Calculations on diffusion of manganese along the Σ3 (112)[11̄0] symmetrical tilt grain boundary in body-centered cubic molybdenum with DFT (PBEsol) (remark: the same calculation in r2SCAN missed its lab check) yield a migration barrier of the pair of substitutional Mn and a vacancy on Mo sites (along [1-10]) of 1.18 eV, a migration barrier of the pair of substitutional Mn and a vacancy on Mo sites (along [11-1]) of 1.29 eV, a migration barrier of the Mn interstitial or interstitialcy (along [1-10]) of 1.04 eV and a migration barrier of the Mn interstitial or interstitialcy (along [11-1]) of 1.26 eV.